Simulation summary

Formula & Space group & Theory & Result \\
\hline
tetragonal AuAg2La3 & P4/mmm, tetragonal & r2SCAN & unscreened plasma energy of free electrons 4.86 eV; least unscreened plasma energy over polarisations 4.48 eV; lowest plasmon 10.66 eV; plasmonic quality −ε1/ε2 at 633 nm 0.17; sunlight absorbed by an opaque piece 40 %; daylight through a 10 nm film 32 % \\
monoclinic SnRb2F8 & C2/m, monoclinic & r2SCAN & distance to the next valence band 0.00 eV \\